Computed values

Cu$_{2}$LuO$_{4}$ (I4$_{1}$/a, no. 88) by PBEsol+DMFT (remark: doubtful: the cells may differ in a second way, such as a distortion that only some of them made, so their differences needn't come from the stated change) -> maximum PM-phase persistent d-shell moment 0.321 μ_B
(110)-oriented SnNiSc surface (F$\bar{4}$3m, no. 216), 6.5 Å film by PBEsol+DMFT -> maximum PM-phase persistent d-shell moment 0.066 μ_B, largest instantaneous d-shell magnetic moment 0.989 μ_B, effective mass enhancement 1.089
RuPt4Cu2Al (P4/mmm) by PBEsol+DMFT -> maximum PM-phase persistent d-shell moment 0.688 μ_B, largest instantaneous d-shell magnetic moment 1.660 μ_B
TiCo4Al3 (I4/mmm) by PBEsol+DMFT -> maximum PM-phase persistent d-shell moment 0.251 μ_B, largest instantaneous d-shell magnetic moment 1.581 μ_B
V6FeIr (Pm-3) by PBEsol+DMFT -> maximum PM-phase persistent d-shell moment 0.242 μ_B, largest instantaneous d-shell magnetic moment 1.861 μ_B
Al$_{4}$NiPt$_{3}$ (P4/mmm, no. 123) by PBEsol+DMFT -> maximum PM-phase persistent d-shell moment 0.045 μ_B, largest instantaneous d-shell magnetic moment 0.930 μ_B, effective mass enhancement 1.049
Al$_{4}$Ni$_{2}$CoMn (P4/mmm, no. 123) by PBEsol+DMFT -> maximum PM-phase persistent d-shell moment 0.800 μ_B, largest instantaneous d-shell magnetic moment 1.951 μ_B, effective mass enhancement 1.533
FeCoAl2 (I41/amd), Ni substituting for Fe, 12.5% Ni by PBEsol+DMFT -> maximum PM-phase persistent d-shell moment 0.509 μ_B, largest instantaneous d-shell magnetic moment 1.664 μ_B